## NpCu$_{2}$I$_{6}$ (C2/m, No. 12)
r2SCAN+U+rVV10 results
magnetisation: 0.10 T
spin polarisation at Fermi level: 71 %